Task: estimate the DFT-r2SCAN result for TiPdZn6 [Amm2].
Answer: mean Bader basin volume (Ti) 11.2 Å³, mean Bader basin volume (Pd) 18.0 Å³ and mean Bader basin volume (Zn) 14.2 Å³

Q: What does DFT-r2SCAN give for Ca2Pd3InGa4 [P-4m2]?
A: The mean Bader basin volume (Ca) is 14.3 Å³, the mean Bader basin volume (Pd) is 24.1 Å³, the mean Bader basin volume (In) is 22.1 Å³ and the mean Bader basin volume (Ga) is 18.4 Å³.

Q: What does r2SCAN+U give for Cu2CrTi3(PO4)6 [P1]?
A: The mean Bader basin volume (Cu) is 12.2 Å³, the mean Bader basin volume (Cr) is 7.5 Å³, the mean Bader basin volume (Ti) is 6.7 Å³, the mean Bader basin volume (P) is 2.8 Å³ and the mean Bader basin volume (O) is 15.1 Å³.

Q: What does DFT-r2SCAN give for MgCd2TeO6 [P2_1/c]?
A: The mean Bader basin volume (Mg) is 4.7 Å³, the mean Bader basin volume (Cd) is 13.7 Å³, the mean Bader basin volume (Te) is 8.2 Å³ and the mean Bader basin volume (O) is 12.4 Å³.

Q: What does r2SCAN+rVV10 give for KGaI2 [Cm]?
A: The mean Bader basin volume (K) is 21.8 Å³, the mean Bader basin volume (Ga) is 27.8 Å³ and the mean Bader basin volume (I) is 53.3 Å³.

Task: estimate the DFT-r2SCAN result for ordered Ta0.5Nb2.5Sb [P-4m2].
Answer: mean Bader basin volume (Ta) 17.8 Å³, mean Bader basin volume (Nb) 16.7 Å³ and mean Bader basin volume (Sb) 23.0 Å³

Task: estimate the r2SCAN+U result for KMnF4 [P2_1/c].
Answer: mean Bader basin volume (K) 18.9 Å³, mean Bader basin volume (Mn) 7.7 Å³ and mean Bader basin volume (F) 14.7 Å³

Task: estimate the DFT-r2SCAN result for BaMgRuGa2 [P4/mmm].
Answer: mean Bader basin volume (Ba) 28.7 Å³, mean Bader basin volume (Mg) 9.7 Å³, mean Bader basin volume (Ru) 33.0 Å³ and mean Bader basin volume (Ga) 23.8 Å³

Task: estimate the DFT-r2SCAN result for YZnAsO [R-3m].
Answer: mean Bader basin volume (Y) 13.9 Å³, mean Bader basin volume (Zn) 13.7 Å³, mean Bader basin volume (As) 26.6 Å³ and mean Bader basin volume (O) 15.4 Å³

Q: What does r2SCAN+rVV10 give for Rb6I2BrCl3 [C2/m]?
A: The mean Bader basin volume (Rb) is 29.7 Å³, the mean Bader basin volume (I) is 60.3 Å³, the mean Bader basin volume (Br) is 50.1 Å³ and the mean Bader basin volume (Cl) is 41.3 Å³.

Q: What does DFT-r2SCAN give for YScRhIr [F-43m]?
A: The mean Bader basin volume (Y) is 13.3 Å³, the mean Bader basin volume (Sc) is 10.4 Å³, the mean Bader basin volume (Rh) is 22.6 Å³ and the mean Bader basin volume (Ir) is 26.7 Å³.

Task: estimate the DFT-r2SCAN result for LiNb5O8 [P2_1/c].
Answer: mean Bader basin volume (Li) 3.6 Å³, mean Bader basin volume (Nb) 12.2 Å³ and mean Bader basin volume (O) 14.3 Å³

Q: What does DFT-r2SCAN give for La6NiGe2 [P-62m]?
A: The mean Bader basin volume (La) is 26.9 Å³, the mean Bader basin volume (Ni) is 26.2 Å³ and the mean Bader basin volume (Ge) is 33.4 Å³.

Q: What does DFT-r2SCAN give for Cu14ZnAl [Amm2]?
A: The mean Bader basin volume (Cu) is 12.0 Å³, the mean Bader basin volume (Zn) is 12.5 Å³ and the mean Bader basin volume (Al) is 7.2 Å³.

Task: estimate the DFT-r2SCAN result for TiV2C3 [C2/m].
Answer: mean Bader basin volume (Ti) 7.5 Å³, mean Bader basin volume (V) 7.5 Å³ and mean Bader basin volume (C) 11.0 Å³

Q: What does r2SCAN+U give for Li2MgMn3O8 [P4332]?
A: The mean Bader basin volume (Li) is 3.1 Å³, the mean Bader basin volume (Mg) is 4.5 Å³, the mean Bader basin volume (Mn) is 6.6 Å³ and the mean Bader basin volume (O) is 13.3 Å³.

Task: estimate the r2SCAN+U result for Li3MnAsO6 [C2].
Answer: mean Bader basin volume (Li) 2.9 Å³, mean Bader basin volume (Mn) 6.6 Å³, mean Bader basin volume (As) 5.8 Å³ and mean Bader basin volume (O) 13.1 Å³

Q: What does DFT-r2SCAN give for La3Co7C2 [R-3m]?
A: The mean Bader basin volume (La) is 18.9 Å³, the mean Bader basin volume (Co) is 12.7 Å³ and the mean Bader basin volume (C) is 8.5 Å³.

Task: estimate the DFT-r2SCAN result for Ru2ZnSn [Fm-3m].
Answer: mean Bader basin volume (Ru) 16.9 Å³, mean Bader basin volume (Zn) 11.0 Å³ and mean Bader basin volume (Sn) 14.8 Å³

Task: estimate the r2SCAN+U+rVV10 result for K3Cu2Br2Cl5 [I4/mmm].
Answer: mean Bader basin volume (K) 20.6 Å³, mean Bader basin volume (Cu) 10.5 Å³, mean Bader basin volume (Br) 41.6 Å³ and mean Bader basin volume (Cl) 25.9 Å³

Q: What does DFT-r2SCAN give for KY2CuS4 [Cmcm]?
A: The mean Bader basin volume (K) is 19.9 Å³, the mean Bader basin volume (Y) is 14.5 Å³, the mean Bader basin volume (Cu) is 13.5 Å³ and the mean Bader basin volume (S) is 29.9 Å³.

Q: What does DFT-r2SCAN give for Ac2PuH8 [Immm]?
A: The mean Bader basin volume (Ac) is 23.3 Å³, the mean Bader basin volume (Pu) is 22.2 Å³ and the mean Bader basin volume (H) is 8.8 Å³.

Task: estimate the DFT-r2SCAN result for TlAu(IO3)4 [C2].
Answer: mean Bader basin volume (Tl) 28.6 Å³, mean Bader basin volume (Au) 19.2 Å³, mean Bader basin volume (I) 16.9 Å³ and mean Bader basin volume (O) 15.4 Å³

Q: What does r2SCAN+rVV10 give for Sr6N2Po3 [I4/mmm]?
A: The mean Bader basin volume (Sr) is 20.8 Å³, the mean Bader basin volume (N) is 24.1 Å³ and the mean Bader basin volume (Po) is 58.7 Å³.

Task: estimate the DFT-r2SCAN result for LiAs [P21/c].
Answer: mean Bader basin volume (Li) 3.9 Å³ and mean Bader basin volume (As) 32.3 Å³

Q: What does DFT-r2SCAN give for HfVGaN [P-3m1]?
A: The mean Bader basin volume (Hf) is 13.6 Å³, the mean Bader basin volume (V) is 9.9 Å³, the mean Bader basin volume (Ga) is 20.5 Å³ and the mean Bader basin volume (N) is 10.9 Å³.

Q: What does DFT-r2SCAN give for Zn2Ge2As3P [C2]?
A: The mean Bader basin volume (Zn) is 15.5 Å³, the mean Bader basin volume (Ge) is 18.6 Å³, the mean Bader basin volume (As) is 27.1 Å³ and the mean Bader basin volume (P) is 25.1 Å³.

Task: estimate the DFT-r2SCAN result for Ni2NbSb [P6_3/mmc].
Answer: mean Bader basin volume (Ni) 12.8 Å³, mean Bader basin volume (Nb) 14.3 Å³ and mean Bader basin volume (Sb) 19.8 Å³

Task: estimate the r2SCAN+U result for CsFeMo2O8 [P-3m1].
Answer: mean Bader basin volume (Cs) 35.4 Å³, mean Bader basin volume (Fe) 7.4 Å³, mean Bader basin volume (Mo) 11.5 Å³ and mean Bader basin volume (O) 18.1 Å³

Q: What does DFT-r2SCAN give for TaCo4Al5 [P4/mmm]?
A: The mean Bader basin volume (Ta) is 19.5 Å³, the mean Bader basin volume (Co) is 18.3 Å³ and the mean Bader basin volume (Al) is 6.2 Å³.

Q: What does r2SCAN+rVV10 give for NaLiGeBr4 [Imma]?
A: The mean Bader basin volume (Na) is 9.0 Å³, the mean Bader basin volume (Li) is 4.0 Å³, the mean Bader basin volume (Ge) is 17.8 Å³ and the mean Bader basin volume (Br) is 40.0 Å³.

Task: estimate the DFT-r2SCAN result for Ti2IrAu2 [Cmmm].
Answer: mean Bader basin volume (Ti) 9.7 Å³, mean Bader basin volume (Ir) 21.1 Å³ and mean Bader basin volume (Au) 21.2 Å³